DFT results

At the rev-vdW-DF2//r²SCAN+rVV10 level, an inhibitor layer of pivalic acid (bound by tBuCOOH → C5H9O2* + ½ H2) on Ru (0001), bare (supercell area of 1.57 nm²) (remark: r2SCAN+rVV10 missed its lab check on layers' densities and losses) shows a saturation packing density, limited by available sites or by a loss of over 1.3 eV in energy gain relative to the first molecule of 3.8 molecules per nm².
At the r²SCAN+rVV10 level, Sn at the Ge site of monolayer GeSe in its puckered, phosphorene-type phase (free-standing) (remark: not checked against measurements) shows a formation energy when neutral (from α-Sn and diamond-structure Ge) of -0.43 eV.
At the r2SCAN level, 3C-SiC (space group F-43m) doped with 3.0×10²¹ cm⁻³ B occupying 6.25% of the C sites (neutral dopants on a regular lattice, r2SCAN cell of the dopant-free crystal, SOC off) (remark: not checked against measurements; the Fermi level is uncertain) shows an E_VBM − E_F of 0.195 eV and an energy difference between the conduction band edge and the Fermi level (E_c − E_F) of 1.601 eV.
At the RPBE//rev-vdW-DF2 level, the step c-[CH₂CH₂CHCHCH](ad) → CpH(ad) + H(ad) on the (111) facet of Mo shows an E_a from the adsorbed reactant of 0.24 eV.
At the ωB97M-V//ωB97X-D3(BJ) level, gaseous Si(CF3)2 (name: bis(trifluoromethyl)silicon) shows a ground-state multiplicity of 1.
At the scalar-relativistic MP2 level, an isolated pair of neutral Ne and Tc atoms (lowest electronic state found, relative to the separate atoms) (remark: not checked against measurements) shows an energy relative to the separated atoms at R = 0.7 Å of 268.9 eV, an energy relative to the separated atoms at R = 0.8 Å of 162.8 eV, an energy relative to the separated atoms at R = 0.9 Å of 104.5 eV, an energy relative to the separated atoms at R = 1 Å of 68.93 eV, an energy relative to the separated atoms at R = 1.1 Å of 45.86 eV and an energy relative to the separated atoms at R = 1.2 Å of 30.51 eV.
According to DD-RSH-CAM, C on Si's site in GeSi3 (P-4m2) (an ordered alloy, on the 1c site with 4 Si neighbours at a mean 2.36 Å) (remark: this method missed its lab check) has an only stable charge state of 0.00 e.
At the r²SCAN-D4//ωB97X-D3(BJ) level, gaseous RhI3 (name: rhodium triiodide) (remark: not checked against measurements; a ground state's spin is unsure) shows a vertical ionization energy of 8.29 eV, an adiabatic ionisation energy to the rearranged cation of 8.85 eV and an adiabatic electron affinity EA_ad of 3.73 eV.
At the r2SCAN level, substitutional Ni on the W site at a stacking fault on the (110) plane in WSi₂ (I4/mmm, tetragonal) (1/4[11̄1] translation across the fault plane) shows a net atomic charge of Ni from Bader analysis, site nearest the fault plane of -0.23 e, a nearest-neighbour distance of Ni at the site closest to the fault plane of 2.338 Å, a Bader charge of Ni far from the fault of -0.11 e, a distance between Ni and its closest neighboring atom, far from the fault of 2.573 Å and a relaxation volume far from the fault of -2.2 Å3.
At the r²SCAN+rVV10 level, Cu(110) slab, initially bare, with F surface coverage of 22.3 atoms per square nanometre (cell area 0.72 nm²) (remark: a rebuilt layer, which a real surface needn't reach; from a provisional projection) shows an initial-state average ICOHP of the back bonds to Cu left unbroken, for surface Cu that gains 1 added F neighbours of -0.83 eV and a mean ICOHP of the intact Cu–Cu back bonds after modification, for surface Cu bonded to 1 added F of -0.82 eV.
According to optB86b-vdW, a 5-layer stack of BN in Ab Ca Bc Ca Ac stacking (stacking listed bottom to top, anions in uppercase) (remark: not checked against measurements) has an average electrostatic potential at the atoms of layer 2 relative to those of layer 1 (layers numbered from the bottom) of -118.0 mV, an average electrostatic potential at the atoms of layer 3 relative to those of layer 2 (layers numbered from the bottom) of -139.5 mV, an average electrostatic potential at the atoms of layer 4 relative to those of layer 3 (layers numbered from the bottom) of 137.4 mV and an average electrostatic potential at the atoms of layer 5 relative to those of layer 4 (layers numbered from the bottom) of -19.1 mV.
At the optB88-vdW//rev-vdW-DF2 level, Fe2P-type Pd₂Si (remark: counts from a falsely ferromagnetic state of an element) shows a formation energy of -0.60 eV atom⁻¹. In experiments on it, the formation enthalpy is -240 kJ/mol (298 K).
At the r²SCAN+rVV10 level, a surface O atom (bonded to 3 Hf; 1.0 Å below the surface's top heavy atom; one of 6 alike) of bare m-HfO₂(1̄11) surface shows a length of the shortest oxygen–hafnium bond of 2.05 Å and a longest O-Hf bond distance of 2.15 Å.
At the LDA level, wurtzite AlN co-doped with Zn (8.33% of cation sites) and Si (8.33% of cation sites) ((0001)-oriented film at 0% biaxial strain, single Al₄₀Zn₄Si₄N₄₈ special quasirandom structure) (remark: the same calculation in r2SCAN+rVV10 missed its lab check) shows an electromechanical coupling coefficient k_t² of 6.8 %.
According to PBE0-D3(BJ) on r²SCAN+rVV10 geometries, one H2 molecule in hydrogenated a-Si containing 10 atomic percent hydrogen (represented by H₁₂Si₁₀₈) (in the bottleneck ring (7 Si) of one supercell, centered 1.97 Å from the nearest atom of the undistorted network, nearest contact 1.94 Å (H–Si)) (remark: not checked against measurements; a learned potential made the glass; for the intact gas, which may also react with the glass) has a permeation barrier (highest point on the lowest-barrier path through the glass, relative to the free gas) of 1.41 eV and a percolation barrier for diffusion through the glass, measured from the deepest site of 1.54 eV.
According to r²SCAN on HSE06 geometries, Au on Si's site next to N on Si's site in diamond cubic Si (Fd-3m) (charge -1, spin 1/2, about Cs symmetry, nucleus: Si with 4 Si at 2.36 Å, 5.87 Å from the atom with the most spin, mean of 2 alike) (remark: the isotropic part lacks core polarization) has an isotropic ²⁹Si hyperfine parameter A_iso of -12.4 MHz and a ²⁹Si dipolar hyperfine coupling T (A∥ = a_iso + 2T) of -2.00 MHz.
According to binary-encounter-Bethe (BEB) theory on Hartree-Fock orbitals with an ωB97M-V threshold, gaseous CuCl(OH2) (name: aquachlorocopper) (remark: not checked against measurements; its ionization threshold is unsure; Hartree-Fock's electronic state may differ from DFT's) has a total electron ionization cross section at 70 eV of 8.92 Å², a total electron ionization cross section at 100 eV of 9.01 Å², a total electron ionization cross section at 200 eV of 7.82 Å², a total electron ionization cross section at 500 eV of 5.11 Å² and a total electron ionization cross section at 1000 eV of 3.27 Å².
According to PBE0-D4//rev-vdW-DF2, solid Ga2(dmae)2(Me)4 (molecular crystal, space group Pna21, hypothetical packing copied from the In analogue) (remark: the same calculation in rev-vdW-DF2 missed its lab check on differences between like compounds; melting and decomposition are ignored; this method overstates metal-organics' vapor pressures, on average over tenfold) has a log10 of the vapor pressure in Pa at 25 °C of -0.2, a log10 of the vapor pressure in Pa at 50 °C of 1.2, a log10 of the vapor pressure in Pa at 100 °C of 3.4, a log10 of the vapor pressure in Pa at 150 °C of 5.0 and a sublimation temperature T_sub at a vapour pressure of 1 mmHg of 343 K.
According to PBE0-D3(BJ)//ωB97X-D3(BJ), gaseous Mo(NtBu)2F2 (name: bis(tert-butylimido)difluoromolybdenum) (remark: not checked against measurements) has a vertical ionization energy of 8.71 eV, an adiabatic ionization energy of 8.00 eV, an EA_v of 0.09 eV, an adiabatic electron affinity EA_ad of 1.13 eV and a vertical detachment energy of the anion of 1.87 eV.
According to r²SCAN+rVV10//rev-vdW-DF2, CHCCH* dissociation to CHCC* and H* on Mo/Si-terminated t-MoSi₂(110) (remark: not checked against measurements) has a reaction energy with each species adsorbed separately of 0.92 eV.
According to rev-vdW-DF2//r²SCAN+rVV10, the ligand transfer Cl* + Si(CH3)3(NMe2) → NMe2* + SiCl(CH3)3, which hands NMe2 to a top Ni atom (originally bonded to 5 Cl) on (101̄4)-oriented NiCl₂ surface (cell area 1.44 nm²) (remark: r2SCAN+rVV10 missed its lab check on barriers; its electronic state is in doubt) has an activation energy from the adsorbed state of 1.61 eV, a relative energy of the transition state, with the separated reactants as zero of 0.55 eV and a reverse barrier from the adsorbed products of 0.48 eV.
At the binary-encounter-Bethe (BEB) theory on Hartree-Fock orbitals with an ωB97M-V threshold level, gaseous BiBr2 (name: bismuth dibromide) (remark: not checked against measurements) shows a maximum total ionisation cross section by electron impact of 12.8 Å² and an electron energy at the ionization cross section maximum of 57 eV.
According to PBEsol, rutile TiO₂ with 1 Ti replaced by Si in a supercell of 8 formula units (fully strained epitaxial (101) film on MoO₂, P1 phase) (remark: not checked against measurements) has a lowest optical phonon frequency ω(Γ) for the 24-atom cell with no LO-TO correction of 59 cm-1 and a highest optical phonon frequency at q = 0 (24-atom cell, no non-analytical correction) of 811 cm-1.
At the RPBE level, pseudomorphic Pt/TiN(111) with 1.0 ML of O substituting for the next N layer (remark: the same calculation in r2SCAN+rVV10 missed its lab check on wetting; a layer relaxed to another structure in this method; an idealized termination) shows an energy cost per film atom of growing monolayer 1 from strain-free bulk metal (negative when wetting is favoured) of 1.54 eV, a film growth energy per atom for monolayer 2, referenced to the relaxed bulk metal of 0.14 eV, an energy per unit area to cover the bare substrate with one monolayer taken from the bulk metal of 3.20 J m-2 and a binding energy per atom of the first monolayer relative to free atoms (positive = bound) of 3.29 eV.
At the B3LYP-D4/C-PCM with no outer waters level, aqueous [Cu(SO3)(H2O)]⁻ (linear, singlet, ligand bound by 1 S; ligand, in any protonation state: sulfite) shows a harmonic frequency of the highest-energy normal mode of 3799 cm-1.
According to PBEsol, NiNbP₂ (Pnma, orthorhombic) (geometry optimized at the r²SCAN level, axis convention b < a < c) has a ballistic conductance per unit area across the (111) plane of 0.308 ×10¹⁵ S/m².
At the transition-state theory on optB88-vdW//r²SCAN+rVV10 (no better than guessing on published processes) level, the initial uptake of MoCl5 after the inhibitor iodoethane (100 Pa; a layer with a one-molecule gap in each cell wherever it stays) on clean W(110) vs. a-Si₃N₄ bearing 4.3 NH₂/nm² and 4.3 NH/nm² (at 10 Pa precursor) (remark: r2SCAN+rVV10 missed its lab check on sticking probabilities; first steps on ideal surfaces, not a film's selectivity; one patch of a glass that a learned potential made; the slab has a lower form; this approach missed its lab check on selectivity; uptake on Si3N4 may be too high; uptake on W(110) may be too high) shows a base-10 logarithm of the uptake rate on W(110) relative to Si₃N₄ at 250 °C of 0.0, a base-10 logarithm of the uptake rate on W(110) relative to Si₃N₄ at 400 °C of 0.0 and a base-10 logarithm of the uptake rate on W(110) relative to Si₃N₄ at 550 °C of 0.4.
At the B2GP-PLYP-D3(BJ)//ωB97X-D3(BJ) level, gaseous Ge(OMe)3 (name: trimethoxogermanium) (remark: not checked against measurements) shows a vertical ionization energy of 8.13 eV, an adiabatic ionization energy of 6.97 eV, an EA_v of 1.51 eV, an adiabatic electron affinity EA_ad of 2.48 eV and a vertical detachment energy of the anion of 3.30 eV.
At the r²SCAN ΔSCF on r²SCAN+rVV10 geometries level, a C atom (bonded to 2 H, C and Ga, and to Ti of the surface; one of 2 alike) of intact adsorbed GaEt3 on pristine TiN(100) (coverage = 0.86/nm2) (remark: not checked against measurements) shows an initial-state part of the C 1s shift (relative to C bonded to 2 H, C and Ga in gaseous GaEt3, after adding the adsorbate-free surface's work function) of -0.09 eV.
At the LDA on r²SCAN+rVV10 geometries level, a free-standing ZrO₂ slab (parent phase: tetragonal P42/nmc, orientation: (001), cation layers: 6) (2 adsorbed H₂O per face per 26 Å² surface unit cell, indices based on a 3.6 × 3.6 × 5.2 Å unit cell) (remark: not checked against measurements; the film left that phase as it relaxed, and what it became depends on the search) shows a slab energy in excess of the bulk crystal and free H₂O at 0 K, divided by the total area of both surfaces of -0.635 J m-2 and an energy with respect to the bulk monoclinic (P21/c) phase and isolated H₂O at 0 K of -115.9 meV per cation.
At the BEEF-vdW on rescaled rev-vdW-DF2 geometries level, B substituting for one Si atom at a depth of 1.9 Å in Co/Si-terminated CoSi₂(110) (remark: the same calculation in rev-vdW-DF2 missed its lab check on pure metals) shows a reaction energy of B-for-Si substitution by BH₃ gas, with 3/2 H₂(g) and solid Si as by-products of 0.20 eV and a ΔE_seg (this site minus the equivalent site at 3.8 Å depth) of -0.22 eV.
At the ωB97M-V//PBE0-D3(BJ) level, gaseous MnI2 shows a spin multiplicity of the ground state of 6.